| compound | case | theory | remark | ΔBE(In 3d) relative to the In mean in the defect-free film [eV] |
|---|---|---|---|---|
| amorphous InGaZnO4 with a low mass density of 5.24 g cm⁻³ | In atom (neighbours O at 2.10, 2.10, 2.11 and 2.15 Å; H at 1.85 Å; nearest metal Zn at 3.25 Å; 1.85 Å from the defect) at interstitial H (charge -1; as H on metal; nearest metals In at 1.9 Å, In at 2.1 Å, Ga at 3.1 Å, Zn at 3.3 Å and Zn at 3.5 Å) | LAK ΔSCF on r2SCAN geometries | not checked against measurements; a learned potential made the glass; usually not the lowest form at this charge; without the cell's charged background, about 0.2 eV higher per unit of positive charge | -0.43 |